Formula, System, Method, Remark, Number of s electrons gained within the atom's sphere on introducing the defect
amorphous InGaZnO4, "In atom (with a share of the trapped electrons; neighbours O at 2.17, 2.22 and 2.23 Å; nearest metal Zn at 2.58 Å; 1.42 Å from the defect) at an O vacancy with one H 2.7 Å away (charge -1; as H on metal; the missing O was bonded to 1 In and 3 Zn; the metals nearest to the vacant site are In at 1.4 Å, Zn at 2.2 Å, Zn at 2.4 Å, Zn at 3.0 Å and In at 3.2 Å)", r²SCAN, "a learned potential made the glass; metals trap two of the electrons, and in HSE06 such forms are almost never as stable as charge +1; includes a lasting rearrangement of the glass", 0.23
amorphous In2O3 (a-In2O3), "In atom (with a share of the trapped electrons; neighbours O at 2.13, 2.13, 2.21 and 2.27 Å; nearest metal In at 2.92 Å; 5.44 Å from the defect) at interstitial H (charge -1; as a hydroxyl; nearest metals In at 2.6 Å, In at 2.7 Å, In at 2.7 Å, In at 2.7 Å and In at 2.9 Å)", r²SCAN, "a learned potential made the glass; it may ionize in a larger cell; metals trap two of the electrons, and in HSE06 such forms are almost never as stable as charge +1", 0.09
amorphous In-Zn oxide (In:Zn = 2:1), "Zn atom (with a share of the trapped electrons; neighbours O at 1.92, 2.00 and 2.02 Å; nearest metal Zn at 2.41 Å; 1.82 Å from the defect) at an O vacancy with one H 3.7 Å away (charge -1; as H on metal; the missing O was bonded to 1 In and 2 Zn; the metals nearest to the vacant site are Zn at 1.7 Å, In at 1.8 Å, Zn at 1.8 Å, Zn at 3.0 Å and In at 3.4 Å)", r²SCAN, "a learned potential made the glass; it may ionize in a larger cell; metals trap two of the electrons, and in HSE06 such forms are almost never as stable as charge +1", 0.07
"amorphous mixed oxide of indium, gallium and zinc in the atomic proportions 2:3:1", "Ga atom (with a share of the trapped electrons; neighbours O at 1.88, 1.90 and 2.02 Å; nearest metal Ga at 2.44 Å; 1.7 Å from the defect) at an O vacancy (charge 0; the missing O was bonded to 2 Ga and 1 Zn; nearest metals Ga at 1.6 Å, Ga at 1.7 Å, Zn at 2.7 Å, Ga at 3.4 Å and Zn at 3.5 Å)", r²SCAN, a learned potential made the glass, 0.09